Calculations on an F atom (in a molecule with no bond to the surface; bonded to C; one of 6 alike) of intact adsorbed hexafluoroacetylacetone (enol) on amorphous SiO2 with 4.1 Si-CH3 per nm² (coverage 0.69 per nm²) with HSE06 ΔSCF on r²SCAN+rVV10 geometries (remark: not checked against measurements; one small patch, and a learned potential made the glass; at best metastable, as a reacted form is lower) yield a core-level F 1s binding-energy shift (relative to F bonded to C in gaseous Hhfac, 1.34 Å from its heavy neighbour) of -1.07 eV.

With ωB97M-V without VV10//ωB97X-D3(BJ), we obtain for gaseous TaF5(C2H4) (name: (ethylene)pentafluorotantalum) (remark: not checked against measurements) a mean static electronic polarizability of 9.77 Å³.

Calculations on the gas-phase dissociation AlEt2Cl → AlEt2 + Cl with PBE0-D3(BJ)//ωB97X-D3(BJ) (remark: not checked against measurements) yield a bond dissociation energy at 0 K of 5.14 eV.

Calculations on carbon interstitial migration in titanium disilicide (space group Fddd, No. 70) with PBEsol on rescaled r²SCAN geometries (remark: not checked against measurements; the barrier for three-dimensional diffusion is at rougher settings) yield a migration barrier for diffusion in three dimensions (without zero-point energy) of 1.21 eV and a migration barrier for diffusion in three dimensions (with zero-point energy from r2SCAN) of 1.19 eV.

With scalar-relativistic LDA, we obtain for an isolated neutral Ba–La atom pair (spin treatment: unrestricted, state: lowest found) (remark: unlike r2SCAN's) a net number of unpaired spins (1.5 Å apart) of 3, a net number of unpaired spins (1.6 Å apart) of 3, a net number of unpaired spins (2.2 Å apart) of 1, a net number of unpaired spins (2.4 Å apart) of 1, a net number of unpaired spins (2.6 Å apart) of 1 and a net number of unpaired spins (2.8 Å apart) of 3.

With HSE06 on r²SCAN geometries, we obtain for a hydroxyl's H at interstitial H (charge -1; with two electrons trapped on metals) in non-crystalline InGaZnO4 formed by cooling at 3 kelvin per picosecond (remark: such values missed their lab check, which had only other elements; a learned potential made the glass; some sites may ionize in a larger cell; some sites aren't minima in HSE06; most sites include a lasting rearrangement of the glass; most sites are probably less stable than at charge +1) a size of the quadrupole coupling C_Q of ²H (mean over 28 sites) of 0.237 MHz, a size of the quadrupole coupling C_Q of ²H (lowest of 28 sites) of 0.136 MHz, a size of the quadrupole coupling C_Q of ²H (highest of 28 sites) of 0.313 MHz, a scatter (1σ) of the size of the quadrupole coupling C_Q of ²H (over 28 sites) of 0.048 MHz, a size of the quadrupole coupling C_Q of ²H (mean over the 3 sites where its O is bonded to 1 Ga and 1 Zn) of 0.228 MHz and a size of the quadrupole coupling C_Q of ²H (mean over the 3 sites where its O is bonded to 2 In and 1 Zn) of 0.225 MHz.

Calculations on the reaction CH3NH* → CH3* + NH* on Si-terminated PtSi(011) (axes b < a < c) with rev-vdW-DF2 yield a C-N distance in the transition state (breaking bond) of 2.36 Å, a magnitude of the transition state's imaginary frequency (rigid slab) of 522 cm-1, a net Bader charge on the adsorbate in the transition state of -0.91 e and a zero-point correction to the forward barrier of -0.13 eV.

Calculations on the tetragonal P42/nmc phase of ZrO2 with 12.5% Si on cation sites, the dopants filling neighbouring cation planes one after another, planes normal to the polar phase's c axis (Zr28Si4O64 supercell, zero stress) with r²SCAN+rVV10 (remark: the tetragonal cell is distorted, and is tetragonal only on average) yield an effective coordination number of Si of 4.0, a mean bond length of Si of 1.665 Å, an effective coordination number of Zr of 6.5, a mean bond length of Zr of 2.141 Å, an effective coordination number of O of 2.7 and a mean bond length of O of 2.015 Å.

Calculations on a near-interface Si dangling bond backed by three Si, SiO2 on Si(001), model 3 (0.9 Å on the silicon side of interface no. 2) with TASK (remark: one site in one model; shallow levels aren't counted) yield a stable charge with the Fermi level at the VBM of Si of 0.00 e and a stable charge with the Fermi level at the CBM of Si of -1 e.

Calculations on substitutional Cl at the O site in a-InGaZnO with In:Ga:Zn = 4:2:3 (at the oxygen site whose three bonds to indium measured 2.05, 2.10 and 2.11 Å before defect formation) with HISS (remark: a learned potential made the glass; not checked against measurements; one site in one model; includes a lasting rearrangement of the glass) yield a transition level below conduction band (+1/-1) of -0.55 eV.

Calculations on the transition state for diffusion of N into the Al/Sc-terminated Al3Sc(111) surface (1.1 N atoms/nm², between its most stable site on the surface and that up to 2.15 Å deep) with rev-vdW-DF2 yield a height of N above the clean surface's top atoms of -0.66 Å, a distance from N to the nearest Al of 1.87 Å, a distance from N to the nearest Sc of 2.02 Å and a Bader charge of N of -2.15 e.

With HSE06-D3(BJ)//r²SCAN+rVV10, we obtain for the etch step (*Si)SiCl3 → *SiCl + SiCl2(g) (SiCl2 leaving; once the site has reacted with 2 HCl) on (111) surface of silicon with one H atop every top-layer Si atom (cell area 1.15 nm²) (remark: r2SCAN+rVV10 missed its lab check on desorption) a reaction energy (to the separated products) of 1.95 eV and a desorption energy of the gaseous product of 0.50 eV.

Calculations on O vacancy with added F near the amorphous SiO2/amorphous InGaZnO4 interface (5.6 Å deep in a-SiO2, measured from interface 1) with HSE06 (remark: one site in one model; not checked against measurements) yield a binding energy (positive if bound) relative to a free F atom (charge +1 before and after) of 6.93 eV, a binding energy (positive if bound) relative to a free F atom (Fermi level at the VBM of amorphous InGaZnO4) of 3.47 eV, a binding energy (positive if bound) relative to a free F atom (Fermi level at mid-gap of amorphous InGaZnO4) of 4.79 eV and a binding energy (positive if bound) relative to a free F atom (Fermi level at the CBM of amorphous InGaZnO4) of 6.10 eV.

Calculations on the reaction Ni* + 2 F* + CH4(g) → Ni vacancy + NiF(CH3)(g) + HF(g) at a top Ni atom (originally bonded to 5 F) on NiF2(110) facet (cell area 1.20 nm²) with rev-vdW-DF2//r²SCAN+rVV10 (remark: r2SCAN+rVV10 missed its lab check on which materials etch) yield an overall reaction energy per atom removed of 5.37 eV.

With HSE06 on r²SCAN geometries, we obtain for an O atom (bonded to 2 In and 2 Ga; 2.62 Å from the defect) at an O vacancy holding one H (charge -1; as H on metal; the missing O was bonded to 2 In and 2 Ga; nearest metals Ga at 1.8 Å, Ga at 2.2 Å, In at 2.3 Å, In at 2.3 Å and Ga at 3.4 Å) in amorphous In-Ga-Zn oxide (In:Ga:Zn = 4:1:1) (remark: such values missed their lab check; a learned potential made the glass; the structure isn't a minimum in HSE06; it may ionize in a larger cell; metals trap two of the electrons, and in HSE06 such forms are almost never as stable as charge +1) a quadrupole coupling C_Q of ¹⁷O of 2.72 MHz.

With r2SCAN, we obtain for an O atom (bonded to 1 In and 2 Ga; to 2 In and 2 Ga without the defect; 1.95 Å from the defect) at an O vacancy (charge +2; the missing O was bonded to 1 In and 2 Ga; nearest metals Ga at 2.0 Å, In at 2.1 Å, Ga at 2.3 Å, Zn at 2.7 Å and In at 3.4 Å) in amorphous indium gallium zinc oxide with an atomic ratio of In:Ga:Zn = 3:1:1 (remark: not checked against measurements; a learned potential made the glass; without the cell's charged background, about 0.2 eV higher per unit of positive charge; with the core hole its sign may differ) an initial-state O 1s binding-energy shift (relative to its element's mean in the defect-free film) of 0.90 eV and an initial-state O 1s binding-energy shift (relative to the same atom without the defect) of 0.34 eV.